First-principles data

formula	system	theory	remark	C_Q (e²qQ/h) of ¹⁷O [MHz]	asymmetry η$_Q$ of the quadrupole coupling tensor
low-density amorphous InGaZnO$_4$ (5.24 g/cm³)	O atom (neighbours Zn at 1.83 Å (which has 3 O), Zn at 1.86 Å (4 O), Zn at 1.91 Å (4 O); 2.89 Å from the defect) at an O vacancy (charge +2; the missing O was bonded to 1 In, 1 Ga and 1 Zn; nearest metals Zn at 2.2 Å, Ga at 3.0 Å, Zn at 3.4 Å, In at 3.4 Å and Zn at 3.4 Å)	LAK on r2SCAN geometries	such values missed their lab check; a learned potential made the glass; the structure isn't a minimum in HSE06; includes a lasting rearrangement of the glass	4.23	0.36